First-principles data

According to r2SCAN+rVV10, a C atom (bonded to 3 H and C; one of 2 alike) of intact adsorbed SiH3(NEt2) on clean RuAl(110) slab (coverage = 1.00/nm2) (remark: at best metastable, as a reacted form is lower) has a bond length C-H of 1.09 Å, a bond length C-C of 1.51 Å and a height above the adsorbate-free surface's top heavy atom of 3.6 Å.
According to r2SCAN+rVV10, a C atom (in C6H5S; bonded to H and 2 C, and to 2 Mo of the surface) of reacted PhSH (split into C6H5S (on Mo) and H (on Mo)) on bare Mo(110) slab (coverage = 0.89/nm2) (remark: other products may be lower) has a bond length C-H of 1.10 Å, a bond length C-C of 1.46 Å, a shortest bond length C-Mo (to the surface) of 2.52 Å, a longest bond length C-Mo (to the surface) of 2.60 Å and a height above the adsorbate-free surface's top heavy atom of 2.0 Å.
According to r2SCAN+rVV10, a C atom (in a molecule with no bond to the surface; bonded to H, O and 2 C) of intact adsorbed iPrOH on SiO2(101) (α-cristobalite, OSiMe3: 2.4 nm⁻², OH: 2.4 nm⁻²) (coverage = 0.61/nm2) (remark: one of several forms of this termination) has a bond length C-H of 1.10 Å, a bond length C-O of 1.44 Å, a shortest bond length C-C of 1.51 Å, a longest bond length C-C of 1.52 Å and a height above the adsorbate-free surface's top heavy atom of -0.9 Å.
According to r2SCAN+rVV10, a C atom (bonded to 3 H and Zn) of intact adsorbed ZnMe2 on InGaZnO4 (amorphous, bare surface) (coverage = 0.86/nm2) (remark: one small patch, and a learned potential made the glass; at best metastable, as a reacted form is lower) has a bond length C-H of 1.09 Å, a bond length C-Zn of 1.93 Å and a height above the adsorbate-free surface's top heavy atom of 1.2 Å.
At the r2SCAN+rVV10 level, a C atom (in C4H10AlO; bonded to 3 H and C; one of 2 alike) of reacted AlMe2(OiPr) (split into C4H10AlO (on Al and O) and CH3 (on Al)) on Al2O3(0001) (α phase, clean surface) (coverage = 0.73/nm2) (remark: other products may be lower) shows a bond length C-H of 1.09 Å, a bond length C-C of 1.52 Å and a height above the adsorbate-free surface's top heavy atom of 2.9 Å.
According to r2SCAN+rVV10, a C atom (in CH3; bonded to 3 H, and to Si of the surface) of reacted AlMe3 (split into C2H6Al (on Si) and CH3 (on Si)) on unpassivated silicon (100) in the p(2×2) tilted-dimer structure (coverage = 0.85/nm2) (remark: other products may be lower) has a bond length C-H of 1.09 Å, a bond length C-Si (to the surface) of 1.88 Å and a height above the adsorbate-free surface's top heavy atom of 1.5 Å.
At the r2SCAN+rVV10 level, a C atom (bonded to H, N and C, and to Ir of the surface; one of 2 alike) of intact adsorbed pyridine on bare Ir(111) (coverage 0.98 per nm²) shows a bond length C-H of 1.09 Å, a bond length C-N of 1.40 Å, a bond length C-C of 1.43 Å, a bond length C-Ir (to the surface) of 2.20 Å and a height above the adsorbate-free surface's top heavy atom of 2.1 Å.
According to r2SCAN+rVV10, a C atom (bonded to 3 H and O; one of 4 alike) of gaseous tetramethoxotin (Sn(OMe)4) (isolated-molecule calculation) has a bond length C-H of 1.09 Å and a bond length C-O of 1.43 Å.
According to r2SCAN+rVV10, a C atom (in C9H15Pt; bonded to 2 H and C, and to Ru of the surface) of the adsorbed product of the step Pt(MeCp)Me3 → C9H15Pt* + H* (Pt(MeCp)Me3 dissociates at a C-H bond of the ring's methyl) on bare Ru(0001) (coverage 0.99 per nm²) (remark: the product may have lower forms) has a bond length C-H of 1.09 Å, a bond length C-C of 1.45 Å, a bond length C-Ru (to the surface) of 2.17 Å and a height above the adsorbate-free surface's top heavy atom of 2.2 Å.
According to r2SCAN+rVV10, a C atom (bonded to 3 H and C; 1.6 Å above the adsorbate-free surface's top heavy atom) of intact adsorbed ZnEt2 on hydroxylated monoclinic HfO2(-111), with 2.3 terminal OH and 2.3 bridging OH per nm² (coverage 0.76 per nm²) has a bond length C-H of 1.09 Å and a bond length C-C of 1.53 Å.
According to r2SCAN+rVV10, a C atom (bonded to 3 H and C) of intact adsorbed Si(nPr)Cl3 on bare TiN(100) (coverage 0.86 per nm²) (remark: at best metastable, as a reacted form is lower; a bond of the surface opens) has a bond length C-H of 1.09 Å, a bond length C-C of 1.52 Å and a height above the adsorbate-free surface's top heavy atom of 3.8 Å.
According to r2SCAN+rVV10, a C atom (bonded to 2 H, O and C) of intact adsorbed EtOH on bare Cu(111) slab (coverage = 1.14/nm2) has a bond length C-H of 1.09 Å, a bond length C-O of 1.45 Å, a bond length C-C of 1.51 Å and a height above the adsorbate-free surface's top heavy atom of 3.1 Å.
At the r2SCAN+rVV10 level, a C atom (bonded to 3 H and C) of intact adsorbed EtOH on CoSi2(111) without adsorbates, its outer trilayer consisting of one Co plane between two Si planes (coverage = 0.91/nm2) shows a bond length C-H of 1.09 Å, a bond length C-C of 1.50 Å and a height above the adsorbate-free surface's top heavy atom of 3.4 Å.
At the r2SCAN+rVV10 level, a C atom (in C4H4S; bonded to H, C and S, and to Co of the surface) of reacted thiophene (rearranged) on bare Co(0001) slab (coverage = 1.19/nm2) (remark: other products may be lower) shows a bond length C-H of 1.09 Å, a bond length C-C of 1.43 Å, a bond length C-S of 1.77 Å, a bond length C-Co (to the surface) of 1.98 Å and a height above the adsorbate-free surface's top heavy atom of 2.1 Å.
According to r2SCAN+rVV10, a C atom (bonded to H and 2 C; C-C 1.34 to 1.46 Å; one of 2 alike) of gaseous 1,3-cyclohexadiene (chd) (isolated-molecule calculation) has a bond length C-H of 1.08 Å.